| compound | symmetry | method | result |
|---|---|---|---|
| Au2S | Cmcm | r²SCAN | Au–S nearest-neighbor distance 2.32 Å |
| potassium sodium cadmium fluoride K2NaCdF6 | P2_1/c, No. 14 | r²SCAN | Cd–F nearest-neighbor distance 2.12 Å; Na–F nearest-neighbor distance 2.23 Å; K–F nearest-neighbor distance 2.68 Å |
| WP3O9 | Cc, No. 9 | r²SCAN+U | P–O nearest-neighbor distance 1.48 Å; W–O nearest-neighbor distance 2.10 Å |
| intermetallic Mg2Au8Sn | Immm, No. 71 | r²SCAN | Au–Sn nearest-neighbor distance 2.71 Å; Mg–Au nearest-neighbor distance 2.77 Å; Au–Au nearest-neighbor distance 2.81 Å |
| intermetallic TaVRu | I4mm, No. 107 | r²SCAN | V–Ru nearest-neighbor distance 2.65 Å; Ta–V nearest-neighbor distance 2.70 Å |
| intermetallic YFe2In | Pmma, No. 51 | r²SCAN | Fe–Fe nearest-neighbor distance 2.47 Å; Fe–In nearest-neighbor distance 2.78 Å; Y–Fe nearest-neighbor distance 2.80 Å |
| CrHfN | P4/nmm | r²SCAN | Cr–N nearest-neighbor distance 2.09 Å; Hf–N nearest-neighbor distance 2.22 Å |
| intermetallic YMgCu2Ga2 | P-3m1, No. 164 | r²SCAN | Cu–Ga nearest-neighbor distance 2.44 Å; Mg–Cu nearest-neighbor distance 2.77 Å; Y–Ga nearest-neighbor distance 3.09 Å |